| formula | space group | case | method | remark | result |
|---|---|---|---|---|---|
| Mo₆C₅ | C2/m, No. 12 | - | PBEsol | - | frequency of the lowest Γ-point optical mode (negative values denote imaginary frequencies) 110.6 cm-1 |
| NbTi₃O₈ | Pmm2, No. 25 | Bi on the Ti site (Bi_Ti) (site 1 of 3), on 1 of 6 sublattice sites | rev-vdW-DF2 | - | density of electronic states g(E) within roughly 0.4 eV on either side of the Fermi level 0.317 states/eV per atom |
| TaSiAs | P4/nmm, No. 129 | (1 0 0) surface, thickness t = 3.5 Å | LDA | - | E_vac − EF 5.04 eV |
| Bi5Si3 | Pm-3m | - | RPBE | doubtful: it includes the strain energy of another functional's geometry | enthalpy of mixing ΔH_mix with respect to pure Pm-3m silicon and Pm-3m bismuth 263.0 meV per atom |
| In₂GaP₃ | P3m1, No. 156 | neutral missing In atom (v_In) (site 1 of 2), 24-atom supercell, elemental reference states | PBEsol | doubtful | ΔEf 3.81 eV |
| BiSbSeTe₂ | C2/m, No. 12 | ultrathin sheet, 1 layer thick | PET-OMAD-S+D3(BJ) (machine-learned potential) | - | cleavage energy Ecl 0.70 J m⁻² |
| HfSnZr₂S₈ | P2/m, No. 10 | - | r2SCAN+rVV10 | - | mixing enthalpy with respect to P2/m HfZrS₄ and P2/m SnZrS₄ 14.14 meV per atom |
| Zr₂Ti₃N₅ | C2/m, No. 12 | neutral missing Zr atom (v_Zr), supercell of 30 atoms | r²SCAN | - | average outward displacement of the defect's nearest neighbors 0.050 Å; largest displacement magnitude among host-lattice atoms 0.168 Å |
| In2Ga2P3As | R3m | Ge substituting for In (next to 4 P), 1 in 8 | PET-MAD-S 1.6 (machine-learned potential) | - | energy of substitution 0.83 eV |
| TiGeSi | F222, No. 22 | As on the Si site (As_Si), on 1 of 12 sublattice sites | r²SCAN | - | a 4.914 Å; b-axis length 8.454 Å; cell parameter along the c axis 8.647 Å; avg. dopant–NN distance (10 neighbors) 2.760 Å; relative variation of the volume per atom 0.570 % |
| BSbO₄ | I-4, No. 82 | - | PBEsol | - | atomic volume 13.2 A^3/atom |
| Fe₂Co₃Ni₃ | Pmmm, No. 47 | Au on the Ni site (Au_Ni) (site 3 of 3), on 1 of 12 sublattice sites | PBEsol | - | a 3.493 Å; b-axis length 3.499 Å; cell parameter along the c axis 7.076 Å; avg. dopant–NN distance (12 neighbors) 2.555 Å; relative variation of the volume per atom 2.106 % |
| ZnSiO₃ (zinc metasilicate) | C2/m, No. 12 | (1 0 0) surface, thickness t = 11.8 Å | PBE | - | E_vac − E_VBM 6.34 eV |
| TiCrI₆ | R3, No. 146 | ultrathin sheet, 1 layer thick | PBE+D3(BJ) | - | average nearest-neighbour interatomic distance 2.744 Å; geometric thickness (center to center of the outermost atoms) 3.179 Å; a 6.905 Å |
| InGaAsBi | R3m, No. 160 | (11-20) surface, thickness t = 6.6 Å | r2SCAN+D4 | - | conduction band minimum below the vacuum level 4.28 eV |
| TaWGe₂Si₂ | C2/m, No. 12 | - | PBE | without LO-TO splitting | highest phonon wavenumber at q = 0 (without LO–TO splitting) 344 cm-1 |
| ZrSSe | P-3m1 | sheet, 3 layers | HSE06 | doubtful | conduction band minimum below the vacuum level 5.09 eV |
| ZrNbCN | P3m1, No. 156 | - | PET-OMAD-S (machine-learned potential) | without LO-TO splitting | highest phonon wavenumber at q = 0 (without LO–TO splitting) 702 cm-1 |
| KSbO₃ (potassium metaantimonate) | R-3, No. 148 | - | LDA | - | formation enthalpy -1.71 eV atom⁻¹ |
| rock-salt lead selenide | - | (0 0 1) surface, thickness t = 9.2 Å | PW91 | - | E_vac − E_VBM 4.56 eV |
| Ta2NbC3 | Immm | (010) surface, 4.4 Å film | PBEsol | - | γ_surf 1.95 J m⁻² |
| Mg₅Zn₃ | Amm2, No. 38 | - | PBE | - | density of electronic states g(E) within roughly 0.4 eV on either side of the Fermi level 0.319 states/eV per atom; largest normal-mode wavenumber at the simulation cell's Brillouin-zone center 305.4 cm-1 |
| CrFeS2 | P-3m1 | - | PBE | - | atomic volume 14.8 A^3/atom |
| LiZn₃ | P6₃/mmc, No. 194 | (0001) surface, thickness t = 4.3 Å | PBEsol+D3(BJ) | - | E_vac − EF 3.90 eV |